DFT results

At the r2SCAN+rVV10 level, a neutral palladium vacancy defect in Cr2PdTe4 [No. 227] (Pd-rich) shows a defect formation energy without geometry optimisation of 0.60 eV and a change in total magnetic moment of -0.1 μB.
According to r²SCAN, a neutral zirconium vacancy defect in MnZrSi2 [No. 55] (site 4g at 0.17 0.18 0, Zr-rich) has a defect formation energy without geometry optimisation of 4.00 eV and a change in total magnetic moment of 0.0 μB.
According to r²SCAN, a neutral cerium vacancy defect in Ir2CeB2 [No. 70] (Ce-rich) has a defect formation energy without geometry optimisation of 3.55 eV and a change in total magnetic moment of -1.4 μB.
According to r²SCAN, a neutral nitrogen vacancy defect in AgNO3 [No. 161] (N-rich) has a defect formation energy without geometry optimisation of 6.49 eV and a change in total magnetic moment of 1 μB.